Calculated properties

At the PBE level, tetragonal tungsten trioxide in P4/nmm shows a shear modulus (VRH average) of 89.69 GPa, an E$_{VRH}$ of 225.0 GPa, a relative energy vs. the P6/mmm polymorph of -27.86 meV/atom, a Voigt-Reuss-Hill Poisson ratio ν$_{VRH}$ of 0.254 and an aggregate compressional wave velocity V$_P$ of 6.372 km s⁻¹. At the PET-MAD-S 1.6 (machine-learned potential) level, orthorhombic SnPb$_2$C$_3$ in Imm2 shows a frequency of the lowest Γ-point optical mode (negative values denote imaginary frequencies) of 78.36 cm⁻¹. At the PET-MAD-S 1.6 (machine-learned potential) level, trigonal WMo$_3$N$_4$ in P$\bar{3}$m1 shows an enthalpy of formation of -0.4 eV/atom. At the r2SCAN level, Th2Sn in I4/mcm shows a crystallographic density D$_x$ of 10.29 g cm⁻³, a mean nearest-neighbour distance of 3.259 angstrom, a unit cell dimension a of 7.727 angstrom, a lattice parameter c of 6.297 angstrom and a mean bond length between the Sn site and its 10 nearest neighbours of 3.281 angstrom. According to PBE0@PBE, trigonal Cd$_2$Ga$_2$O$_5$ in P$\bar{3}$m1 has a calculated E$_{gap}$ of 2.7 eV. According to MACE-MPA-0 (machine-learned potential), rhombohedral SnSi$_4$Ge$_5$ in R3m (-1.5% biaxial strain in the (0001) plane) has a mean atomic volume of 23 Å³/atom. At the B3LYP level, Cd2SnGeAs4 in I-4 (remark: doubtful: the run may have ended in a false, metastable or unconverged electronic or spin state) shows a calculated direct gap E$_g$,dir of 0.184 eV. At the PBEsol level, triclinic CuMnO$_2$ in P$\bar{1}$ shows a distance from Cu to its farthest first-shell neighbor of 1.824 angstrom.